First-principles data

r2SCAN gives an In atom (neighbours O at 2.06, 2.10, 2.14, 2.24 and 2.27 Å; nearest metal Zn at 3.22 Å; 2.65 Å from the defect) at interstitial H (charge +1; as a hydroxyl; nearest metals In at 2.5 Å, Ga at 2.6 Å, In at 2.7 Å, In at 2.7 Å and In at 2.7 Å) in non-crystalline In–Ga–Zn oxide with [In]:[Ga]:[Zn] = 3:1:1 (remark: not checked against measurements; a learned potential made the glass; without the cell's charged background, about 0.2 eV higher per unit of positive charge; with the core hole its sign may differ) an initial-state In 1s binding energy relative to the average for indium in the defect-free film of 0.46 eV and a ΔEB(In 1s, initial state) with respect to the same site in the defect-free cell of 0.45 eV.